First-principles data

When Pt (Fm-3m, no. 225) (under uniaxial tension along [100], all other stress components relaxed) is calculated with r²SCAN (remark: a lower, probably false magnetic state was set aside; past the first instability in r2SCAN), the min. phonon freq. (7.5% tensile strain, small-supercell q-points, excl. Γ acoustic modes, imaginary if < 0) is 1.45 THz, the min. phonon freq. (10% tensile strain, small-supercell q-points, excl. Γ acoustic modes, imaginary if < 0) is 1.08 THz, the min. phonon freq. (15% tensile strain, small-supercell q-points, excl. Γ acoustic modes, imaginary if < 0) is -1.83 THz and the min. phonon freq. (25% tensile strain, small-supercell q-points, excl. Γ acoustic modes, imaginary if < 0) is -3.21 THz.

When aqueous OH⁻ cleavage of the Sn-O bond in Sn(OH)3-OIn(OH)2(H2O), a cluster model of an oxide of In, Ga, Zn or Sn (e.g. IGZO, ITO) (3 extra explicit H2O, [etchant] = 1 M, hydrolysis pathway) is calculated with ωB97M-V/SMD//B3LYP-D4 (remark: this method missed its lab check; the metal has fewer neighbors than in many solids, so may react far more easily than its film; the metal may hold too few waters; ωB97M-V's barriers on metals are below measured ones; forms with a further bridge, which can be much lower, were left out), the Gibbs energy of activation at 25 °C taken as the largest increase from the reactants or any preceding minimum is 50.7 kJ mol⁻¹ and the log₁₀(k_TST/s⁻¹) per bond (25 °C, [etchant] = 1 M) is 3.9.

We ran rev-vdW-DF2//r²SCAN+rVV10 on the reaction Hf* + 4 F* + 2 iPrOH(g) → Hf vacancy + HfF2(OiPr)2(g) + 2 HF(g) at a top Hf atom (originally bonded to 6 F; already out on the surface, 6.3 Å from its lattice site) on fluorinated (-111)-oriented slab of monoclinic HfO2 with 18.3 × 10¹⁴ fluorine atoms per cm² (reconstructed surface, 1.31 nm² cell) (remark: r2SCAN+rVV10 missed its lab check on which materials etch; the surface has many rebuilt forms, and lower ones may exist; the surface is metastable, as it has a lower form) and found that its overall energy of reaction per atom etched is 2.71 eV.

When the decomposition of surface-bound SiBrCl to surface-bound SiBr and Cl on Si-terminated ZrSi2(021) (c < a < b) is calculated with rev-vdW-DF2 (remark: not checked against measurements), the ΔE_rxn (species adsorbed separately) is -0.88 eV.

We ran r²SCAN on interstitial H near the interface of pseudomorphic Ge on Si(001) (0.0 Å into the Si from interface 1, bonded to 1 Ge + 1 Si at charge +1, bonded to 1 Si at charge -1, Fermi level at the VBM of Ge, against H2 molecules) (remark: one site in one model; not checked against measurements) and found that its formation energy (q = +1) is 1.93 eV, its formation energy (q = 0) is 1.91 eV and its formation energy (q = -1) is 1.38 eV.

We ran r²SCAN on the substitutional-interstitial Mo-C pair (Mo on the Ru site) in Ru (P63/mmc, no. 194) (periodic simulation cell of 96 sites) (remark: not checked against measurements) and found that its Eb of the most stable configuration found (Eb > 0 for attraction) is 0.206 eV.

When the surface reaction Si2H6(a) → 2 SiH3(a) on Si-terminated NbSi2 (10-12) precovered with 5.2 I per square nanometre (supercell area of 1.53 nm²) is calculated with RPBE//rev-vdW-DF2 (remark: the surface itself rearranges; an adsorbed state may be short-lived; the layer rearranges into a higher form than its reference, and a lower one may exist; no saddle, and the path may rise further; the reactant is unbound in this method, so this means little), the energy of the highest point on the proposed path relative to the adsorbed reactant is 1.92 eV.

When the ligand transfer F* + SiBr4 → Br* + SiFBr3, which hands Br to a top Al atom (originally bonded to 2 O and 2 F) on amorphous Al2O3 with 7.2 F per nm² (1.11 nm² cell) is calculated with r²SCAN+rVV10 (remark: one patch of a glass that a learned potential made; the surface is metastable, as it has a lower form), the TS Bader partial charge on the reacting Al atom is 2.59 e, the TS Bader partial charge on the reacting F atom is -0.89 e, the TS Bader partial charge on the reacting Si atom is 2.70 e and the TS Bader partial charge on the reacting Br atom is -0.67 e.

When the gas-phase dissociative ionization e⁻ + WCl5(OtBu) → WCl5 + OtBu⁺ (rearranged) + 2 e⁻ is calculated with ωB97M-V//ωB97X-D3(BJ) (remark: not checked against measurements), the 0 K thermochemical threshold energy is 8.64 eV.

We ran r²SCAN ΔSCF on Mg on B's site next to interstitial H in h-BN (P63/mmc) (at the measured lattice, charge 0, atom: N with 1 H at 1.02 Å, 2 B at 1.45 Å and 1 Mg at 2.10 Å, 1.0 Å from the defect) (remark: such values missed their lab check) and found that its N 1s core-level binding energy shift from the defect-free crystal is 0.46 eV, its initial-state term of ΔEB(N 1s) (defective minus perfect crystal) is 0.34 eV and its core-hole screening component of the nitrogen 1s XPS chemical shift vs. the defect-free crystal is 0.12 eV.

When substitutional Mn on the Sn site (MnSn) in rutile O2Sn (charge +1, spin 2, about C2v symmetry, nucleus: Sn with 6 O at 2.05 to 2.11 Å, 3.7 Å from the atom with the most spin, mean of 4 alike) is calculated with HSE06 (remark: the isotropic part lacks core polarization), the smallest-magnitude ¹¹⁹Sn A-tensor principal component is -12.4 MHz, the A(¹¹⁹Sn) principal value (middle in magnitude) is -12.6 MHz and the largest-magnitude principal value of the ¹¹⁹Sn hyperfine tensor is -14.4 MHz.

We ran r²SCAN on Ag migration by the interstitial mechanism in Ta (P42/mnm) and found that its net atomic charge of Ag from Bader analysis, lowest-energy state is -1.14 e, its Ag magnetic moment in the lowest-energy configuration is 0 Bohr magnetons, its ΔV_rel (ground state) is 22.3 Å^3 and its nearest silver-tantalum separation in the lowest-energy state is 2.43 Å.

We ran DD-r²SCAN on the P–vacancy complex (PC–VC) in 4H-CSi (C(h)–C(h) pair, M = 1 μB (q = 0), M = 0 μB (q = -1)) (remark: one charge is never the lowest (negative U); such values missed their lab check) and found that its reorganisation energy λ for q = 0, starting at the q = -1 equilibrium geometry is 0.63 eV, its Huang–Rhys factor in charge state 0, starting from the geometry of charge state -1 is 19, its effective phonon frequency ħΩ for charge state 0 in the 0/-1 configuration coordinate diagram is 29 meV, its reorganisation energy λ for q = -1, starting at the q = 0 equilibrium geometry is 0.74 eV, its Huang–Rhys factor in charge state -1, starting from the geometry of charge state 0 is 20 and its effective phonon frequency ħΩ for charge state -1 in the 0/-1 configuration coordinate diagram is 34 meV.

When lead-doped 4H-SiC (P6_3mc) containing 3.0×10²¹ cm⁻³ of substitutional Pb_C (6.25% of that sublattice) (neutral dopant in a periodic supercell, hexagonal site with 4 Si neighbors, undoped r2SCAN lattice parameters, 3m site symmetry, without SOC) is calculated with LAK on r²SCAN geometries (remark: not checked against measurements; the structure may be peculiar to so small a cell; another form is close in energy, and other methods may prefer it; the doped cell is a semimetal), the calculated mean energy of the fourth-lowest impurity band in the gap (above the valence band edge) is 2.91 eV, the calculated bottom of the fourth-lowest impurity band in the gap (above the valence band edge) is 2.53 eV, the calculated top of the fourth-lowest impurity band in the gap (above the valence band edge) is 3.50 eV, the filling of the fourth-lowest impurity band in the gap is 19 %, the share on Pb of the fourth-lowest impurity band in the gap is 35 % and the share on Pb's neighbors of the fourth-lowest impurity band in the gap is 24 %.

We ran r²SCAN+rVV10 on B1-phase Zn0.67Mg0.33O with Sc occupying 12.5% of the cation sites and 6.25% of the cation sites vacant for charge compensation (zero pressure, one Zn23Mg16Sc6O48 SQS) and found that its effective coordination of Zn atoms is 5.5, its mean Zn bond length is 2.106 Å, its effective coordination of Mg atoms is 5.9, its mean Mg bond length is 2.104 Å, its effective coordination of Sc atoms is 5.8 and its mean Sc bond length is 2.101 Å.

When W2N (I41/amd) is calculated with PBEsol + non-self-consistent spin-orbit coupling on rescaled r²SCAN geometries, the bulk density of states at the Fermi energy is 0.569 states/(eV atom).